First-principles data

Al1 Au1 Se2 (space group P4_2/m, no. 84) | PET-OMAD-S (machine-learned potential) | volume per atom 27 Å³/atom
Al5 Ir4 Rh1 (space group P4/m, no. 83) | DFT-PBEsol | volume per atom 13 Å³/atom
Co1 Ir1 La1 Ti2 (space group Cmcm, no. 63) | BEEF-vdW | volume per atom 19 Å³/atom
Co1 Fe1 Pt2 (space group I-4m2, no. 119) | DFT-PBEsol (remark: not the ground state) | volume per atom 13 Å³/atom
Ag1 Ru2 W1 (space group Ama2, no. 40) | DFT-r2SCAN | volume per atom 15 Å³/atom
MgGeAs2 (space group Pna21) | r²SCAN+rVV10 | volume per atom 24 Å³/atom
Al2 As2 In1 N1 (space group Cm, no. 8) | DFT-HSE06 | volume per atom 19 Å³/atom
Hf1 Mg1 N2 (space group R-3m, no. 166) | DFT-PBEsol | volume per atom 11 Å³/atom